MnAlSn in I4mm was studied in PET-OMat-S (machine-learned potential), where its C$_{44}$ equals 102.5 GPa, its Voigt-Reuss-Hill Poisson ratio ν$_{VRH}$ equals 0.299, its longitudinal wave velocity of the polycrystalline aggregate equals 5.719 km s⁻¹, its polycrystalline transverse sound velocity equals 3.063 km s⁻¹ and its Θ$_{D}$ (elastic) equals 407.1 K.
Within PET-OMat-S (machine-learned potential), Nb$_{2}$WB$_{6}$ in R$\bar{3}$m is found to have a C$_{44}$ of 181.9 GPa, a Voigt-Reuss-Hill Poisson ratio ν$_{VRH}$ of 0.229, a longitudinal wave velocity of the polycrystalline aggregate of 7.736 km s⁻¹, a polycrystalline transverse sound velocity of 4.589 km s⁻¹ and a Θ$_{D}$ (elastic) of 722.7 K.
Pb$_{3}$SSe$_{2}$ in P$\bar{3}$m1 was studied in PET-MAD-S 1.6 (machine-learned potential), where its C$_{44}$ equals 38.35 GPa, its Voigt-Reuss-Hill Poisson ratio ν$_{VRH}$ equals 0.295, its longitudinal wave velocity of the polycrystalline aggregate equals 3.234 km s⁻¹, its polycrystalline transverse sound velocity equals 1.743 km s⁻¹ and its Θ$_{D}$ (elastic) equals 189.4 K.
Within MACE-MPA-0 (machine-learned potential), LaNiGa$_{5}$ in P4/mmm is found to have a C$_{44}$ of 41.85 GPa, a Voigt-Reuss-Hill Poisson ratio ν$_{VRH}$ of 0.230, a longitudinal wave velocity of the polycrystalline aggregate of 4.457 km s⁻¹, a polycrystalline transverse sound velocity of 2.638 km s⁻¹ and a Θ$_{D}$ (elastic) of 325.0 K.
NaLaSnO$_{4}$ in P4/nmm was studied in MACE-MPA-0 (machine-learned potential), where its C$_{44}$ equals 26.11 GPa, its Voigt-Reuss-Hill Poisson ratio ν$_{VRH}$ equals 0.345, its longitudinal wave velocity of the polycrystalline aggregate equals 5.216 km s⁻¹, its polycrystalline transverse sound velocity equals 2.535 km s⁻¹ and its Θ$_{D}$ (elastic) equals 344.2 K.
Within PET-OMat-S (machine-learned potential), Y$_{4}$C$_{2}$SbP in P$\bar{6}$m2 is found to have a C$_{44}$ of 42.94 GPa, a Voigt-Reuss-Hill Poisson ratio ν$_{VRH}$ of 0.289, a longitudinal wave velocity of the polycrystalline aggregate of 5.096 km s⁻¹, a polycrystalline transverse sound velocity of 2.778 km s⁻¹ and a Θ$_{D}$ (elastic) of 334.6 K.
Within MACE-MPA-0 (machine-learned potential), Co$_{2}$PdSn$_{4}$ in R$\bar{3}$m is found to have a C$_{44}$ of 52.56 GPa, a Voigt-Reuss-Hill Poisson ratio ν$_{VRH}$ of 0.325, a longitudinal wave velocity of the polycrystalline aggregate of 4.207 km s⁻¹, a polycrystalline transverse sound velocity of 2.143 km s⁻¹ and a Θ$_{D}$ (elastic) of 266.2 K.
Al2PAs in R-3m was studied in PET-OMat-S (machine-learned potential), where its C$_{44}$ equals 32.59 GPa, its Voigt-Reuss-Hill Poisson ratio ν$_{VRH}$ equals 0.256, its empirical-model Hv equals 5.789 GPa, its longitudinal wave velocity of the polycrystalline aggregate equals 6.363 km s⁻¹, its polycrystalline transverse sound velocity equals 3.643 km s⁻¹ and its Θ$_{D}$ (elastic) equals 423.9 K.
Ca$_{2}$SbBr in P4/mmm was studied in AM05, where its C$_{44}$ equals 16.39 GPa, its Voigt-Reuss-Hill Poisson ratio ν$_{VRH}$ equals 0.237, its longitudinal wave velocity of the polycrystalline aggregate equals 4.128 km s⁻¹, its polycrystalline transverse sound velocity equals 2.425 km s⁻¹ and its Θ$_{D}$ (elastic) equals 256.9 K.
HfNb2N3 in P-6m2 was studied in PET-MAD-S 1.6 (machine-learned potential), where its C$_{44}$ equals 169.1 GPa, its Voigt-Reuss-Hill Poisson ratio ν$_{VRH}$ equals 0.204, its longitudinal wave velocity of the polycrystalline aggregate equals 6.904 km s⁻¹, its polycrystalline transverse sound velocity equals 4.210 km s⁻¹ and its Θ$_{D}$ (elastic) equals 623.7 K.
TaNbTi$_{2}$C$_{3}$ in R3m was studied in PET-MAD-S 1.6 (machine-learned potential) (remark: doubtful: the cell is unstable against strain in DFT), where its C$_{44}$ equals 12.10 GPa and its Voigt-Reuss-Hill Poisson ratio ν$_{VRH}$ equals 0.381.
Within PET-MAD-S 1.6 (machine-learned potential), ordered Ga$_{0.4}$Al$_{0.6}$P$_{0.4}$As$_{0.6}$ in R3m is found to have a C$_{44}$ of 37.96 GPa, a Voigt-Reuss-Hill Poisson ratio ν$_{VRH}$ of 0.249, an empirical-model Hv of 6.490 GPa, a longitudinal wave velocity of the polycrystalline aggregate of 5.775 km s⁻¹, a polycrystalline transverse sound velocity of 3.340 km s⁻¹ and a Θ$_{D}$ (elastic) of 394.8 K.
Within MACE-MPA-0+D3(BJ) (machine-learned potential), Mg2Al2S3Te2 in P-3m1 is found to have a C$_{44}$ of 10.67 GPa and a Voigt-Reuss-Hill Poisson ratio ν$_{VRH}$ of 0.294.
Within PET-OMat-S+D3(BJ) (machine-learned potential), ordered Mg$_{0.2}$Cd$_{0.2}$Zn$_{0.6}$S in R3m is found to have a C$_{44}$ of 19.10 GPa, a Voigt-Reuss-Hill Poisson ratio ν$_{VRH}$ of 0.340, a longitudinal wave velocity of the polycrystalline aggregate of 5.093 km s⁻¹, a polycrystalline transverse sound velocity of 2.509 km s⁻¹ and a Θ$_{D}$ (elastic) of 303.6 K.
Within PET-MAD-S 1.6 (machine-learned potential), Sr$_{2}$CuN$_{2}$ in I4/mmm is found to have a C$_{44}$ of 28.30 GPa, a Voigt-Reuss-Hill Poisson ratio ν$_{VRH}$ of 0.283, a longitudinal wave velocity of the polycrystalline aggregate of 5.113 km s⁻¹, a polycrystalline transverse sound velocity of 2.814 km s⁻¹ and a Θ$_{D}$ (elastic) of 354.7 K.
Within PET-OMat-S (machine-learned potential), Ti$_{2}$Pt$_{2}$TlSb in I$\bar{4}$2d is found to have a C$_{44}$ of 57.65 GPa, a Voigt-Reuss-Hill Poisson ratio ν$_{VRH}$ of 0.336, a longitudinal wave velocity of the polycrystalline aggregate of 4.279 km s⁻¹, a polycrystalline transverse sound velocity of 2.124 km s⁻¹ and a Θ$_{D}$ (elastic) of 259.7 K.
Within SevenNet-l3i5 (machine-learned potential), ordered Sn$_{0.3}$Si$_{0.7}$ in I$\bar{4}$m2 is found to have a C$_{44}$ of 26.55 GPa, a Voigt-Reuss-Hill Poisson ratio ν$_{VRH}$ of 0.325, an empirical-model Hv of 4.057 GPa, a longitudinal wave velocity of the polycrystalline aggregate of 5.263 km s⁻¹, a polycrystalline transverse sound velocity of 2.679 km s⁻¹ and a Θ$_{D}$ (elastic) of 307.7 K.
WV$_{4}$C$_{5}$ in P$\bar{6}$m2 was studied in MACE-MPA-0 (machine-learned potential), where its C$_{44}$ equals 99.83 GPa, its Voigt-Reuss-Hill Poisson ratio ν$_{VRH}$ equals 0.318, its longitudinal wave velocity of the polycrystalline aggregate equals 8.386 km s⁻¹, its polycrystalline transverse sound velocity equals 4.331 km s⁻¹ and its Θ$_{D}$ (elastic) equals 678.9 K.
YCuZnAl in R3m was studied in PET-MAD-S 1.6 (machine-learned potential), where its C$_{44}$ equals 45.57 GPa, its Voigt-Reuss-Hill Poisson ratio ν$_{VRH}$ equals 0.248, its longitudinal wave velocity of the polycrystalline aggregate equals 5.061 km s⁻¹, its polycrystalline transverse sound velocity equals 2.929 km s⁻¹ and its Θ$_{D}$ (elastic) equals 366.5 K.
MgAg$_{2}$GeS$_{4}$ in I$\bar{4}$ was studied in PET-MAD-S 1.6 (machine-learned potential), where its C$_{44}$ equals 19.47 GPa, its Voigt-Reuss-Hill Poisson ratio ν$_{VRH}$ equals 0.374, its longitudinal wave velocity of the polycrystalline aggregate equals 4.272 km s⁻¹, its polycrystalline transverse sound velocity equals 1.916 km s⁻¹ and its Θ$_{D}$ (elastic) equals 228.3 K.
Within DFT (LDA), ordered Hg$_{0.5}$Zn$_{0.5}$Se$_{0.25}$Te$_{0.75}$ in P$\bar{4}$m2 is found to have a C$_{44}$ of 26.78 GPa, a Voigt-Reuss-Hill Poisson ratio ν$_{VRH}$ of 0.341, a longitudinal wave velocity of the polycrystalline aggregate of 3.313 km s⁻¹, a polycrystalline transverse sound velocity of 1.629 km s⁻¹ and a Θ$_{D}$ (elastic) of 178.2 K.
Cu$_{3}$Ir$_{4}$Si$_{2}$ in P$\bar{3}$m1 was studied in MACE-MPA-0 (machine-learned potential), where its C$_{44}$ equals 78.61 GPa, its Voigt-Reuss-Hill Poisson ratio ν$_{VRH}$ equals 0.354, its longitudinal wave velocity of the polycrystalline aggregate equals 4.929 km s⁻¹, its polycrystalline transverse sound velocity equals 2.340 km s⁻¹ and its Θ$_{D}$ (elastic) equals 334.2 K.
Within PET-OMat-S (machine-learned potential), K$_{5}$PS in P4/mmm is found to have a C$_{44}$ of 12.19 GPa, a Voigt-Reuss-Hill Poisson ratio ν$_{VRH}$ of 0.241, a longitudinal wave velocity of the polycrystalline aggregate of 4.017 km s⁻¹, a polycrystalline transverse sound velocity of 2.345 km s⁻¹ and a Θ$_{D}$ (elastic) of 240.8 K.
Within SevenNet-l3i5 (machine-learned potential), LuZrTaO$_{6}$ in P4$_{2}$nm is found to have a C$_{44}$ of 77.74 GPa and a Voigt-Reuss-Hill Poisson ratio ν$_{VRH}$ of 0.310.
Within DFT-PBEsol, FeTaF$_{6}$ in Fm$\bar{3}$m is found to have a C$_{44}$ of 10.91 GPa, a max. atomic spin moment m$_{s}$ of 3.285 μB, a Voigt-Reuss-Hill Poisson ratio ν$_{VRH}$ of 0.364, a longitudinal wave velocity of the polycrystalline aggregate of 4.830 km s⁻¹, a polycrystalline transverse sound velocity of 2.233 km s⁻¹ and a Θ$_{D}$ (elastic) of 296.1 K.
BaCuBi in P-6m2 was studied in PET-OMAD-S (machine-learned potential), where its C$_{44}$ equals 19.32 GPa, its Voigt-Reuss-Hill Poisson ratio ν$_{VRH}$ equals 0.244, its longitudinal wave velocity of the polycrystalline aggregate equals 3.086 km s⁻¹, its polycrystalline transverse sound velocity equals 1.796 km s⁻¹ and its Θ$_{D}$ (elastic) equals 191.1 K.
BaPt2Li4 in I4/mmm was studied in MACE-MPA-0 (machine-learned potential) (remark: doubtful: the cell is unstable against strain in DFT), where its C$_{44}$ equals 11.76 GPa and its Voigt-Reuss-Hill Poisson ratio ν$_{VRH}$ equals 0.406.
Cu$_{2}$Pt$_{3}$ in P$\bar{3}$m1 was studied in EAM (force field), where its C$_{44}$ equals 43.83 GPa, its Voigt-Reuss-Hill Poisson ratio ν$_{VRH}$ equals 0.426, its longitudinal wave velocity of the polycrystalline aggregate equals 3.803 km s⁻¹, its polycrystalline transverse sound velocity equals 1.362 km s⁻¹ and its Θ$_{D}$ (elastic) equals 191.7 K.
Within DFT (LDA), HfPdZn$_{2}$ in F$\bar{4}$3m is found to have a C$_{44}$ of 61.14 GPa and a Voigt-Reuss-Hill Poisson ratio ν$_{VRH}$ of 0.418.
HfZrMoAu in F-43m was studied in DFT-PBEsol, where its C$_{44}$ equals 71.68 GPa, its direction-averaged ω$_{p}$ equals 5.002 eV, its directionally averaged resistivity–mean free path product equals 9.458 10⁻¹⁶ Ω m², its Voigt-Reuss-Hill Poisson ratio ν$_{VRH}$ equals 0.353, its longitudinal wave velocity of the polycrystalline aggregate equals 4.351 km s⁻¹ and its polycrystalline transverse sound velocity equals 2.075 km s⁻¹.
Within DFT-r2SCAN, Mg$_{2}$PdAg in Fm$\bar{3}$m is found to have a C$_{44}$ of 55.75 GPa, a Voigt-Reuss-Hill Poisson ratio ν$_{VRH}$ of 0.332, a longitudinal wave velocity of the polycrystalline aggregate of 4.491 km s⁻¹, a polycrystalline transverse sound velocity of 2.255 km s⁻¹ and a Θ$_{D}$ (elastic) of 294.1 K.
Ca2Mg3Cu in R-3m was studied in PET-OMAD-S (machine-learned potential), where its C$_{44}$ equals 19.21 GPa, its Voigt-Reuss-Hill Poisson ratio ν$_{VRH}$ equals 0.272, its longitudinal wave velocity of the polycrystalline aggregate equals 4.891 km s⁻¹, its polycrystalline transverse sound velocity equals 2.739 km s⁻¹ and its Θ$_{D}$ (elastic) equals 312.9 K.